{"formula": "polar orthorhombic Hf0.5Zr0.5O2(001) thin film (space group Pca2_1) with silicon-terminated CoSi2(001) top and bottom electrodes shorted together", "case": "8 cation planes thick, ordered alloy, fluorite-type CoSi2 strained to fit the film, abrupt single-domain model, polarization counted from cubic fluorite, with 1/2 O removed and 1/2 F added for each outermost cation at its top interface, polarized toward the top interface", "xc": "r2SCAN+rVV10", "remark": "not checked against measurements", "mean cation–anion relative polar displacement along the plane normal in the bulk [Å]": 0.29}
{"formula": "a shorted capacitor of polar (Pca21) Hf0.5Zr0.5O2 (111) between Pt(111) electrodes", "case": "6 cation planes thick, ordered alloy, fcc Pt strained to fit the film, abrupt single-domain model, polarization counted from cubic fluorite, with 1 O added for each outermost cation at its top interface, polarized toward the top interface", "xc": "r2SCAN+rVV10", "remark": "not checked against measurements", "mean cation–anion relative polar displacement along the plane normal in the bulk [Å]": 0.17}